[HISS] CuFeBr₂I₂ (C2) (remark: doubtful): directionally averaged hole effective mass (harmonic mean) = 1.644 m0